DFT results

TaNi2Si2 (No. 139) | DFT (LDA) | formation energy per atom: -0.59 eV atom⁻¹
W2IrCu (No. 139) | MACE-MPA-0 (machine-learned potential) | formation energy per atom: 0.08 eV atom⁻¹
MgCd3Zn2Se6 (No. 1) | DFT-r2SCAN | formation energy per atom: -0.90 eV atom⁻¹
Pd7Al (Fm-3m) | DFT-HSE06 (remark: doubtful: it includes the strain energy of another functional's geometry) | formation energy per atom: -0.41 eV atom⁻¹
Be2Si2BiSb3 (No. 5) | DFT-r2SCAN | formation energy per atom: 0.10 eV atom⁻¹
CoCu3Al2 (Cmmm) | SevenNet-0 (machine-learned potential) | formation energy per atom: -0.20 eV atom⁻¹
MgLa2SiO6 (I4/m) | r2SCAN+D3(BJ)-ATM (remark: doubtful: it includes the strain energy of another functional's geometry) | formation energy per atom: -3.49 eV atom⁻¹
Ti6HfAl (No. 187) | MS-PBEl | formation energy per atom: -0.07 eV atom⁻¹
Hg3Zn4S7 (No. 119) | PET-OMAD-S (machine-learned potential) | formation energy per atom: -0.54 eV atom⁻¹
Mg2SnSe4 (No. 121) | MS-PBEl | formation energy per atom: -0.87 eV atom⁻¹
W2TaMo3 (No. 35) | DFT (LDA) (remark: doubtful: it includes the strain energy of another functional's geometry) | formation energy per atom: -0.03 eV atom⁻¹
NaAgCdPbO4 (No. 82) | SevenNet-l3i5 (machine-learned potential) | formation energy per atom: -0.85 eV atom⁻¹
LaIrAsO (P4/nmm) | MACE-MPA-0 (machine-learned potential) | formation energy per atom: -1.92 eV atom⁻¹
In5N3As2 (No. 160) | DFT-r2SCAN | formation energy per atom: 0.00 eV atom⁻¹
Ba4BiTe2Br (No. 139) | optB88-vdW | formation energy per atom: -1.78 eV atom⁻¹
Ba2SrPbPt2O6 (No. 8) | BLYP (remark: doubtful: it includes the strain energy of another functional's geometry) | formation energy per atom: -1.93 eV atom⁻¹
Mg4AlSn (P4/mmm) | PET-MAD-S 1.6 (machine-learned potential) | formation energy per atom: -0.04 eV atom⁻¹
Ga4AlN3Sb2 (No. 160) | DFT-r2SCAN | formation energy per atom: -0.40 eV atom⁻¹
YHBrI (No. 160) | HSE06+D3(BJ) | formation energy per atom: -1.79 eV atom⁻¹
SnVAsO6 (P312) | DFT-r2SCAN (remark: not the ground state) | formation energy per atom: -1.83 eV atom⁻¹
YAgSe2 (No. 113) | DFT-PBEsol | formation energy per atom: -1.23 eV atom⁻¹
Pt4SiGe3 (No. 8) | PET-OMAD-S (machine-learned potential) | formation energy per atom: -0.37 eV atom⁻¹
InBPAs (No. 25) | DFT-PBEsol | formation energy per atom: 0.13 eV atom⁻¹
Na2PbGeSe4 (No. 8) | PET-MAD-S 1.6 (machine-learned potential) | formation energy per atom: -0.83 eV atom⁻¹